Simulation summary

Ca2SrNSb (No. 123) by r2SCAN+D3(BJ)-ATM → mean atomic volume 24.2 Å^3/atom